scalar-relativistic LDA run on an isolated pair of neutral Se and La atoms, lowest electronic state found, head-on collision, by centre-of-mass energy (remark: not checked against measurements) finished: distance of closest approach (at 1000 eV) = 0.681 Å, distance of closest approach (at 3000 eV) = 0.480 Å